Calculated properties

With r²SCAN+rVV10 with HSE06 band edges, we obtain for a Sr₂In₂O₅(100)/CdSiAs₂(101) junction a valence-band offset (Sr₂In₂O₅ minus CdSiAs₂) of -0.39 eV and a conduction-band offset (Sr₂In₂O₅ minus CdSiAs₂) of 0.46 eV.

Calculations on an InSb(110)/HgCdTe₂(100) [zincblende (110)] junction, fit 4 with r²SCAN+rVV10 with dielectric-dependent hybrid r²SCAN band edges (remark: this method missed its lab check) yield a valence-band offset (InSb minus HgCdTe₂) of 0.53 eV and a conduction-band offset (InSb minus HgCdTe₂) of 0.10 eV.

With r²SCAN+rVV10 with HSE06 band edges, we obtain for F-43m AlAs(110) on P-3m1 HfSe2(0001) a valence-band offset (AlAs minus HfSe₂) of 0.09 eV and a conduction-band offset (AlAs minus HfSe₂) of 1.07 eV.

With r²SCAN+rVV10 with HSE06 band edges, we obtain for a SnS₂(0001)/In₆WO₁₂(0001) junction a valence-band offset (SnS₂ minus In₆WO₁₂) of 0.40 eV and a conduction-band offset (SnS₂ minus In₆WO₁₂) of -1.04 eV.

With r²SCAN+rVV10 with HSE06 band edges, we obtain for a GeSe(001)/Bi₂TeO₆(010) junction a valence-band offset (GeSe minus Bi₂TeO₆) of 2.31 eV and a conduction-band offset (GeSe minus Bi₂TeO₆) of 0.68 eV.

Calculations on a Si₂N₂O(110)/GaF₃(011̄2) junction with r²SCAN+rVV10 with HSE06 band edges yield a valence-band offset (Si₂N₂O minus GaF₃) of 3.29 eV and a conduction-band offset (Si₂N₂O minus GaF₃) of 2.18 eV.

With r²SCAN+rVV10 with HSE06 band edges, we obtain for a La₂Hf₂O₇(110)/Rh₂O₃(010) junction a valence-band offset (La₂Hf₂O₇ minus Rh₂O₃) of -0.31 eV and a conduction-band offset (La₂Hf₂O₇ minus Rh₂O₃) of 3.03 eV.

Calculations on a Pb₂ZrTiO₆(110) [perovskite (100)]/As₂Se₃(010) junction with r²SCAN+rVV10 with HSE06 band edges yield a valence-band offset (Pb₂ZrTiO₆ minus As₂Se₃) of 0.05 eV.

With r²SCAN+rVV10 with HSE06 band edges, we obtain for Pm-3m KMgF3(110) on P6/mmm Li3N(10-10) a valence-band offset (KMgF₃ minus Li₃N) of -7.50 eV and a conduction-band offset (KMgF₃ minus Li₃N) of 0.29 eV.

Calculations on a TlCl(100)/SrS(100) junction with r²SCAN+rVV10 with HSE06 band edges yield a valence-band offset (TlCl minus SrS) of 0.02 eV and a conduction-band offset (TlCl minus SrS) of -1.13 eV.

With r²SCAN+rVV10 with HSE06 band edges, we obtain for a MgAl₂Se₄(0001)/ZnCl₂(110) junction a valence-band offset (MgAl₂Se₄ minus ZnCl₂) of 3.07 eV and a conduction-band offset (MgAl₂Se₄ minus ZnCl₂) of -0.54 eV.

Calculations on a BaS(100)/YNiBi(100) junction with r²SCAN+rVV10 with HSE06 band edges yield a valence-band offset (BaS minus YNiBi) of -3.12 eV and a conduction-band offset (BaS minus YNiBi) of -0.27 eV.

Calculations on an InGaSb₂(100) [zincblende (110)]/LaYO₃(001) junction with r²SCAN+rVV10 with HSE06 band edges yield a valence-band offset (InGaSb₂ minus LaYO₃) of 3.05 eV and a conduction-band offset (InGaSb₂ minus LaYO₃) of -3.19 eV.

Calculations on P63mc MgTe(11-20) on F-43m AlSb(110) with r²SCAN+rVV10 with HSE06 band edges yield a valence-band offset (MgTe minus AlSb) of -1.24 eV and a conduction-band offset (MgTe minus AlSb) of 0.32 eV.

With r²SCAN+rVV10 with HSE06 band edges, we obtain for a CdTe(110)/LaInO₃(100) junction a valence-band offset (CdTe minus LaInO₃) of 1.99 eV and a conduction-band offset (CdTe minus LaInO₃) of -1.07 eV.

With r²SCAN+rVV10 with HSE06 band edges, we obtain for a Sr₂PdO₃(001)/InN(101̄0) junction a valence-band offset (Sr₂PdO₃ minus InN) of -0.27 eV and a conduction-band offset (Sr₂PdO₃ minus InN) of 1.07 eV.

With r²SCAN+rVV10, we obtain for I-42d CuInSe2(103) on I-42d CuGaSe2(103), fit 3 (remark: not checked against measurements) a valence-band offset (CuInSe₂ minus CuGaSe₂) of 0.01 eV and a conduction-band offset (CuInSe₂ minus CuGaSe₂) of -0.55 eV.

With r²SCAN+rVV10 with HSE06 band edges, we obtain for a Lu₂Ti₂O₇(100)/RuGe(100) junction a valence-band offset (Lu₂Ti₂O₇ minus RuGe) of -3.64 eV and a conduction-band offset (Lu₂Ti₂O₇ minus RuGe) of 0.08 eV.

With r²SCAN+rVV10 with HSE06 band edges, we obtain for a MoO₃(100)/hexagonal CdSe(112̄0) junction a valence-band offset (MoO₃ minus CdSe) of -2.51 eV and a conduction-band offset (MoO₃ minus CdSe) of -0.76 eV.

Calculations on a ZnTe(100)/InGaAs₂(001) [zincblende (100)] junction, fit 4 with r²SCAN+rVV10 (remark: not checked against measurements) yield a valence-band offset (ZnTe minus InGaAs₂) of 0.14 eV and a conduction-band offset (ZnTe minus InGaAs₂) of 1.49 eV.

With HSE, we obtain for a ZnSnP₂(101)/ZnGeAs₂(101) junction, fit 3 (remark: not checked against measurements) a valence-band offset (ZnSnP₂ minus ZnGeAs₂) of -0.41 eV and a conduction-band offset (ZnSnP₂ minus ZnGeAs₂) of 0.26 eV.

Calculations on a SrSiO₃(111̄)/ZnTe(110) junction with r²SCAN+rVV10 with HSE06 band edges yield a valence-band offset (SrSiO₃ minus ZnTe) of -3.67 eV and a conduction-band offset (SrSiO₃ minus ZnTe) of 0.75 eV.

Calculations on a SnS₂(0001)/PbTi₃O₇(001) junction with r²SCAN+rVV10 with HSE06 band edges yield a valence-band offset (SnS₂ minus PbTi₃O₇) of -0.89 eV and a conduction-band offset (SnS₂ minus PbTi₃O₇) of -1.89 eV.

Calculations on a CuAlSe₂(101)/AgGaS₂(101) junction with r²SCAN+rVV10 (remark: not checked against measurements) yield a valence-band offset (CuAlSe₂ minus AgGaS₂) of 0.79 eV and a conduction-band offset (CuAlSe₂ minus AgGaS₂) of 0.73 eV.